Simulation summary

We ran r2SCAN meta-GGA on orthorhombic YMgNi$_2$ (Amm2, #38) and found that its field gradient Vzz (Y) is -4.42 ×10²¹ V/m², its field gradient's asymmetry (Y) is 0.13, its field gradient Vzz (Mg) is 0.53 ×10²¹ V/m², its field gradient's asymmetry (Mg) is 0.67, its quadrupole coupling size (Mg) is 2.55 MHz and its highest NQR line (Mg) is 0.712 MHz.
We ran r2SCAN meta-GGA on monoclinic Ca$_3$La$_2$Ru$_2$ (C2/m, #12) and found that its nearest neighbours (La–Ru) is 2.54 Å and its nearest neighbours (Ca–Ru) is 3.10 Å.